First-principles data

monoclinic Ti12Hf4CdBa15O48 in #8 was studied in HSE06, where its volume equals 13.3 Å³ per atom.
Within r²SCAN+rVV10, Ga(NH3)3F3 in P21/c is found to have a net magnetic moment of 0.00 μB per atom.
Within HSE06, of the electrons alone, at long wavelengths, orthorhombic Zn3O9S2 in #63 is found to have a birefringence of 0.018 and a refractive index of 1.630.
The (21-30) surface of Zr2GaN in P63/mmc was studied in r2SCAN, where its surface energy equals 1.79 J/m².
Within PBEsol, monoclinic V5TaC6 in #12 is found to have a formation energy of -0.52 eV per atom.
Within r²SCAN+rVV10, La3Te2S in P-3m1 is found to have a density of 6.34 g/cm³, an energy above competing phases of 22 meV/atom, a cohesive energy of 5.49 eV/atom and a states at Fermi level of 0.66 per eV per atom.
The (01-12) surface of Hf3Zr5N8 in R-3m was studied in r2SCAN, where its surface energy equals 1.62 J/m².
The (102) face of tetragonal InPt2SrGe in #129 was studied in r2SCAN, where its surface energy equals 0.92 J/m².
hexagonal Ga3Cu2Th in #191 was studied in r2SCAN, where its net magnetic moment equals 0.00 μB per atom.
rhombohedral KPO2NH in #148 was studied in HSE06, where its calculated band gap equals 7.14 eV.
Within r2SCAN, monoclinic Au2BaSb2 in #11 is found to have a formation energy of -0.67 eV per atom.
hexagonal MgNa6O4 in #186 was studied in r²SCAN+rVV10, where its shear modulus equals 32 GPa and its Young's modulus equals 82 GPa.
FeB-type NiY was studied in r2SCAN, where its formation energy equals -0.37 eV per atom.
cubic IrFe2Si in #216 was studied in r2SCAN, where its largest atomic moment equals 3.02 μB, its magnetisation equals 1.23 T, its size of the spin polarisation at Fermi level equals 2 % and its lead of parallel spins over the best other order equals 173 meV per magnetic atom.
Within r²SCAN+rVV10, pyrochlore Sn2Pr2O7 is found to have a volume of 13.7 Å³ per atom.
Within the tool for HSE06 with many-body dispersion, trigonal W2TiO8 in #164 (scheme: MBD-FI, parts: layers) is found to have an exfoliation energy in HSE06 without a dispersion term of 10.9 meV/Å².
orthorhombic CdLi2GeO4 in #31 was studied in r2SCAN, where its density equals 4.70 g/cm³, its energy above competing phases equals -23 meV/atom and its cohesive energy equals 4.37 eV/atom.
orthorhombic AlZnHf in #65 was studied in r2SCAN, where its root-mean-square Fermi velocity equals 5.47 10⁵ m/s, its plasma frequency along a equals 3.29 eV, its plasma frequency along b equals 5.01 eV and its plasma frequency along c equals 3.83 eV.
orthorhombic RhTaGe in #62 was studied in r2SCAN, where its density equals 12.95 g/cm³, its energy above competing phases equals 31 meV/atom, its cohesive energy equals 6.32 eV/atom and its states at Fermi level equals 0.17 per eV per atom.
The (110) surface of CrCoGa2 in Fm-3m was studied in r2SCAN, where its surface energy equals 1.24 J/m².
Within derived from HSE06, and from the study of doping limits (r²SCAN, against HSE06's band edges), cubic HfOS in #198 is found to have a span between the two doping limits of 3.44 eV.
Within r2SCAN, the (010) face of orthorhombic Cd2HgY in #63 (remark: on (010), next to Cd and Y) is found to have a barrier to splitting gaseous H2 in r2SCAN of 0.388 eV, an energy of H2's fragments side by side in r2SCAN of 0.07 eV and a transition-state energy for splitting H2 in r2SCAN of 0.39 eV.
The (001) face of tetragonal Ga16Co3Y4 in #123 was studied in RPBE, where its adsorption energy of O by RPBE equals -0.91 eV, its adsorption energy of CO by RPBE equals -1.85 eV and its adsorption energy of O less that of CO by RPBE equals 0.95 eV.
Within r²SCAN+rVV10, the (010) face of monoclinic ZnCa2S3 in #9 is found to have a semilocal electron affinity of 2.82 eV and a semilocal ionisation energy of 5.70 eV.